We ran ωB97M-V//ωB97X-D3(BJ) on gaseous Nb(SiH3)F4 (name: tetrafluoro(silyl)niobium) and found that its Si 3p share of the orbital emptied by vertical ionization is 41 %, its Nb 4d share of the orbital emptied by vertical ionization is 29 %, its H 1s share of the orbital emptied by vertical ionization is 9 %, its F 2p share of the orbital emptied by vertical ionization is 9 %, its Nb 5s share of the orbital emptied by vertical ionization is 5 % and its share of the orbital emptied by vertical ionization that lies outside the free atoms' occupied shells is 6 %.

We ran HSE06 + one-dimensional multiphonon theory on the F_i-H_i complex in alpha-quartz silicon dioxide (P3221, #154) (spin-polarized, total moment 1 μB at charge state -1 and 0 μB at charge state -2) (remark: one charge is never the lowest (negative U); the pair isn't bound at some charges; the repulsion is overstated; such values missed their lab check badly, and real capture can be far faster) and found that its direct multiphonon capture cross-section at 300 K (electron capture at charge -1) is 4.6e-18 cm², its direct multiphonon capture cross-section at 150 K (electron capture at charge -1) is 2.2e-19 cm², its direct multiphonon capture cross-section at 450 K (electron capture at charge -1) is 1.7e-17 cm², its direct multiphonon capture coefficient at 300 K (electron capture at charge -1) is 7.6e-11 cm³/s and its activation energy of the capture cross-section near 300 K (electron capture at charge -1) is 0.09 eV.